{"formula": "the gas-phase dissociation IrCp(NCMe) → IrCp + MeCN", "case": "NCMe: acetonitrile", "xc": "B2GP-PLYP-D3(BJ)//ωB97X-D3(BJ)", "remark": "not checked against measurements", "bond strength (BDE, 0 K) [eV]": 1.90}
{"formula": "Si(111) with a single hydrogen atom chemisorbed on each first-layer silicon atom", "case": "etch step (*Si)GeHF2 + HF(g) → *SiH + GeHF3(g) (HF breaking the last Ge-Si back bond), supercell cross-section 1.15 nm²", "xc": "HSE06-D3(BJ)//r2SCAN+rVV10", "remark": "not checked against measurements", "reactant adsorption energy (negative if bound) [eV]": -0.33, "E(separated products) − E(separated reactants) [eV]": 0.12, "ΔE_rxn from isolated reactants to adsorbed products (before desorption) [eV]": -0.08, "desorption energy of the gas-phase product [eV]": 0.20}
{"formula": "CuAu-I Ga₀.₅Al₀.₅As", "case": "interstitial P atom (Pᵢ), ordered alloy, chemical potentials referenced to the elemental phases", "xc": "r2SCAN with HSE06 band edges", "remark": "a lower state may be missing; not checked against measurements", "formation energy ΔE_f with the Fermi level at the center of the bandgap [eV]": 3.04, "stable charge state q at midgap E_F [e]": -1}
{"formula": "gas-phase reaction NbO(NMe2)3 → Nb(O)H(NMe2)2 + MeN=CH2", "xc": "r2SCAN-D4//PBE0-D3(BJ)", "remark": "not checked against measurements; the saddle lies below the separated products", "ΔH‡ (298 K), one step [kJ mol⁻¹]": 181.3}
{"formula": "gas-phase dissociative ionization e⁻ + InH2(OSiMe3) → InH2⁺ + OSiMe3 + 2 e⁻", "xc": "r2SCAN-D4//ωB97X-D3(BJ)", "remark": "not checked against measurements", "thermochemical reaction threshold ΔE(0 K) [eV]": 10.71}
{"formula": "Σ3 (111) symmetric tilt grain boundary about the [11̄0] axis in CsCl-type RuAl, with an interstitial B", "case": "GB solute coverage = 1.62 atoms nm⁻²", "xc": "r²SCAN", "remark": "not checked against measurements", "segregation energy from the same sort of site in bulk RuAl (negative if bound) at the most stable site [eV]": -0.14}
{"formula": "H₂O(ads) → OH(ads) + H(ads) on RhAl(110) with mixed Al/Rh termination", "xc": "harmonic transition-state theory on RPBE//rev-vdW-DF2", "log10 k_f(200 °C) in s⁻¹": 7.4, "log10 k_f(300 °C) in s⁻¹": 8.3, "log10 k_f(400 °C) in s⁻¹": 8.8, "log10 of the reverse rate constant in s⁻¹ at 300 °C, per site at unit coverages": 4.7, "log10 of the reactive uptake coefficient per gas-surface collision at T = 300 °C": -5.8}
{"formula": "tantalum film strained to the in-plane lattice constant of bare TiN(100)", "case": "2 atomic layers", "xc": "r2SCAN+rVV10", "work function [eV]": 4.76, "nearest-neighbour distance between first-layer atoms and substrate N atoms [Å]": 2.14, "Bader atomic charge averaged over the first layer [e]": 0.36, "magnitude of the Hirshfeld spin moment per top-layer atom [Bohr magnetons]": 0.00, "E_d − E_F of the surface layer [eV]": 0.95}
{"formula": "H at an interstitial site in amorphous In-Zn oxide (In:Zn = 1:2 at. ratio)", "case": "model 7 (156 atoms/cell)", "xc": "HSE06 + transition-state theory with r2SCAN prefactors", "remark": "a learned potential made the glass; the activation energy is too high, to judge by measurements; a lower path may be missing", "log10(D [cm²/s]) (q = +1, T = 100 °C)": -17.4, "log10(D [cm²/s]) (q = +1, T = 200 °C)": -13.9, "log10(D [cm²/s]) (q = +1, T = 300 °C)": -11.6, "log10(D [cm²/s]) (q = +1, T = 400 °C)": -10.0}
{"formula": "SiF₂ adsorbed on a β-Si₃N₄(0001) surface terminated with 6.0 NH₂ nm⁻² and 6.0 NH nm⁻²", "case": "undissociated, 0.67 molecules/nm²", "xc": "HSE06-D3//r2SCAN+rVV10", "remark": "not checked against measurements; at best metastable, as a reacted form is lower in r2SCAN+rVV10", "adsorption energy, defined as E(adsorbate/surface) − E(surface) − E(free adsorbate) [eV]": -1.36}
{"formula": "the gas-phase insertion MoOF4 + SiCl2 → MoO(SiCl2F)F3", "xc": "ωB97X-D3(BJ)", "first reactant's reacting Mo–F bond length [Å]": 1.84, "Mayer bond order of the first reactant's reacting molybdenum–fluorine bond": 0.90, "Hirshfeld charge q_Mo in reactant 1 [e]": 1.13}
{"formula": "a-In–Ga–Zn–O with cation ratio In:Ga:Zn = 3:1:2", "case": "Zn atom (bonded to 4 O; 3.96 Å from the defect) at interstitial H (charge -1; as H on metal; nearest metals In at 1.8 Å, Ga at 2.2 Å, Zn at 2.3 Å, In at 3.1 Å and In at 3.3 Å)", "xc": "HSE06 on r2SCAN geometries", "remark": "such values missed their lab check; a learned potential made the glass; usually not the lowest form at this charge", "⁶⁷Zn NMR quadrupolar coupling parameter C_Q [MHz]": 22.9}
{"formula": "amorphous In-Ga-Zn oxide (In:Ga:Zn = 2:2:1)", "case": "O atom (bonded to 2 In and 1 Ga; 2.74 Å from the defect) at interstitial H (charge +1; as a hydroxyl; nearest metals Ga at 2.3 Å, Ga at 2.3 Å, Zn at 2.4 Å, Zn at 2.5 Å and In at 2.6 Å)", "xc": "r²SCAN", "remark": "such values missed their lab check; a learned potential made the glass; includes a lasting rearrangement of the glass", "oxygen-17 quadrupolar coupling C_Q [MHz]": 4.63, "quadrupole asymmetry parameter η": 0.16}
{"formula": "SiH₂Br + H channel of gas-phase SiH₃Br dissociation", "xc": "PBE0-D3(BJ)//ωB97X-D3(BJ)", "remark": "not checked against measurements", "bond strength (BDE, 0 K) [eV]": 3.65}
{"formula": "α-germanium", "case": "O on a lattice site (O_Ge), μ_tot(q = 0) = 0 μB, μ_tot(q = -1) = 1 μB", "xc": "HISS", "remark": "it has rearranged away from the named sites", "mass-weighted displacement ΔQ between charge states 0 and -1 [amu^½ Å]": 2.74, "maximum ionic displacement between the 0 and -1 charge states [Å]": 0.13}
{"formula": "capture of a free electron by vapor-phase HfCl₃(NiPr₂) with dissociation to HfCl₃⁻ + NiPr₂", "xc": "ωB97M-V//ωB97X-D3(BJ)", "remark": "not checked against measurements", "thermochemical reaction threshold ΔE(0 K) [eV]": 2.99}
{"formula": "tetragonal rutile tin dioxide", "case": "Ga-on-Sn substitution (Ga_Sn), charge +1, spin 1, about C2v symmetry, nucleus: Sn with 6 O at 2.06 to 2.07 Å, 4.68 Å from the atom with the most spin, mean of 2 alike", "xc": "PBEsol on HSE06 geometries", "remark": "not a gapped ground state in this method; the isotropic part lacks core polarization", "¹¹⁹Sn isotropic hyperfine parameter [MHz]": 15.5, "A_dip(¹¹⁹Sn) (A∥ = A_iso + 2A_dip) [MHz]": 0.20}
{"formula": "sublimation 1/2 Ir2(cod)2(OEt)2(s) → IrC10H17O(g)", "case": "crystal of discrete molecules packed in P2/c, 2 f.u. in the primitive cell", "xc": "PBE0-D4//rev-vdW-DF2", "remark": "the same calculation in rev-vdW-DF2 missed its lab check on differences between like compounds", "static-lattice sublimation energy [kJ mol⁻¹]": 212.0, "enthalpy of sublimation at 298 K, estimated as the static sublimation energy minus 2RT [kJ mol⁻¹]": 207.1}
{"formula": "gaseous SiCp", "case": "name: (cyclopentadienyl)silicon", "xc": "ωB97M-V//ωB97X-D3(BJ)", "Si 3p contribution to the orbital from which the electron is removed in vertical ionisation [%]": 73, "C 2p contribution to the orbital from which the electron is removed in vertical ionisation [%]": 24, "root-mean-square orbital radius r_rms of the electron removed by vertical ionization [Å]": 2.0}
{"formula": "P on Se's site in free-standing monolayer MoSSe (Janus 2H)", "xc": "r2SCAN+rVV10", "remark": "such values missed their lab check", "trap level E_t − E_v (0/+1) [eV]": -0.28, "trap depth E_c − E_t (0/+1) [eV]": 1.95, "CTL (+1/0) w.r.t. vacuum [eV]": -6.16, "trap level E_t − E_v (-1/0) [eV]": 0.53, "trap depth E_c − E_t (-1/0) [eV]": 1.14, "CTL (0/-1) w.r.t. vacuum [eV]": -5.35}
{"formula": "acetylacetone (enol) adsorbed on bare monoclinic WO3(001)", "case": "undissociated, 0.92 molecules/nm²", "xc": "RPBE-D3//r2SCAN+rVV10", "adsorption energy, defined as E(adsorbate/surface) − E(surface) − E(free adsorbate) [eV]": -0.92}
{"formula": "hydroxylated monoclinic HfO₂(1̄11) with 2.3 terminal and 2.3 bridging OH/nm²", "case": "reaction O-HfI3* + H2O → O-HfI2(OH)* + HI (co-reactant's ligand exchange; following O-H* + HfI4 → O-HfI3* + HI; the grafted Hf is bonded to two O and one OH of the surface), periodic surface cell, 1.31 nm²", "xc": "RPBE//r2SCAN+rVV10", "remark": "r2SCAN+rVV10 missed its lab check on barriers; the barrier may be largely the molecule's release from another site", "barrier height referenced to the adsorbed state [eV]": 1.34, "apparent activation energy (TS relative to the separated reactants) [eV]": 0.35, "E_a,rev (from an intermediate) [eV]": 0.21, "max(E_j − E_i) over all states i and later states j of the reaction path, including the desorbed state [eV]": 1.34}
{"formula": "reaction SiHN(CH3)2* → N(CH3)2* + SiH* on Si/Ti-terminated C54-TiSi2(131) (axes a < b < c)", "xc": "RPBE//rev-vdW-DF2", "E_TS − E_IS, with the adsorbed reactant as initial state [eV]": 0.22}
{"formula": "gas-phase dissociation GeF4(OMe2)⁻ (in loosely held pieces) → GeF3(OMe2)⁻ (as loosely held pieces) + F", "xc": "ωB97M-V//ωB97X-D3(BJ)", "remark": "not checked against measurements", "ΔE_diss(0 K) [eV]": 2.84}
{"formula": "HfZrO4", "sg": "P21", "case": "W on Hf's site, an ordered alloy, with the pure elements as reservoirs", "xc": "HSE", "remark": "a hybrid suits this metal reservoir poorly; not checked against measurements", "formation energy ΔE_f with the Fermi level at the center of the bandgap [eV]": 5.45, "stable charge state q at midgap E_F [e]": 2, "defect formation energy of the +2 charge state for E_F at the valence band edge [eV]": -0.29, "defect formation energy of the +1 charge state for E_F at the valence band edge [eV]": 2.78, "defect formation energy of the 0 charge state for E_F at the valence band edge [eV]": 6.22, "defect formation energy of the -1 charge state for E_F at the valence band edge [eV]": 10.96}
{"formula": "gas-phase reaction SnMe3(OtBu) → SnMe3(OH) + Me2C=CH2", "xc": "ωB97M-V//PBE0-D3(BJ)", "remark": "not checked against measurements", "ΔH‡ (298 K), one step [kJ mol⁻¹]": 250.2, "Gibbs activation energy of the one-step reaction at 298 K and 1 bar [kJ mol⁻¹]": 246, "Gibbs activation energy of the one-step reaction at 500 K and 1 bar [kJ mol⁻¹]": 245, "Gibbs activation energy of the one-step reaction at 700 K and 1 bar [kJ mol⁻¹]": 243}
{"formula": "h-BN-like Ga₀.₇₅Sc₀.₂₅N with 4.17% Y substitution on the cation sublattice, layers constrained to be planar", "case": "σ = 0, single SQS configuration, Ga₃₄Sc₁₂Y₂N₄₈", "xc": "r2SCAN+rVV10", "volume per cation site [Å3]": 23.56, "c/a ratio": 1.332}
{"formula": "the aqueous conversion of [Zn(C6H6O7)(H2O)3] (octahedral, singlet, ligand bound by 1 alcohol OH and 2 carboxyl O, protonated at carboxyl O and coordinated alcohol O) to [Zn(C6H6O7)(H2O)5] (octahedral, singlet, ligand bound by 1 carboxyl O, protonated at alcohol O and carboxyl O)", "case": "balanced by liquid water; ligand, in any protonation state: citrate", "xc": "r2SCAN-D4/SMD//B3LYP-D4 with no outer waters", "remark": "not checked against measurements", "standard Gibbs energy change at 25 °C [kJ mol⁻¹]": -0.9}
{"formula": "interstitial O in amorphous In-Ga-Zn oxide (In:Ga:Zn = 5:1:3)", "case": "at a site where it rests at charge 0 as a peroxide ion, with O bonded to Zn at 1.97 Å, In at 2.35 Å, and O bonded to In at 2.11 Å, In at 2.16 Å", "xc": "DD-PBE0", "remark": "a learned potential made the glass; not checked against measurements, and a related check on crystals missed; a single hole may be bound too weakly; one site in one model", "correlation energy U [eV]": -0.34}
{"formula": "hydroxylated monoclinic ZrO₂(1̄11) with 4.5 bridging OH nm⁻²", "case": "reaction O-H* + MoCl5 → O-MoCl4* + HCl, simulation cell cross-section 1.33 nm²", "xc": "HSE06-D3(BJ)//r2SCAN+rVV10", "remark": "r2SCAN+rVV10 missed its lab check on barriers; a lower path may exist; includes a rearrangement of the surface", "surface reaction barrier starting from the adsorbed state [eV]": 1.36}
{"formula": "gas-phase ion-pair formation e⁻ + ZnMe(NHMe) → ZnMe⁻ + NHMe⁺ (rearranged) + e⁻", "xc": "CCSD(T)//ωB97X-D3(BJ)", "remark": "not checked against measurements", "thermochemical reaction threshold ΔE(0 K) [eV]": 8.52}
{"formula": "AlClI₂ adsorbed on the Al/Ni-terminated NiAl(110) surface", "xc": "optB88-vdW//rev-vdW-DF2", "remark": "the same calculation in rev-vdW-DF2 missed its lab check on binding energies; a pose with a barely broken bond is lower; some starts fell apart, so it may be short-lived", "harmonic Gibbs free energy of adsorption at 10 Pa and 200 °C [eV]": -0.61, "harmonic Gibbs free energy of adsorption at 10 Pa and 300 °C [eV]": -0.34, "harmonic Gibbs free energy of adsorption at 10 Pa and 400 °C [eV]": -0.08}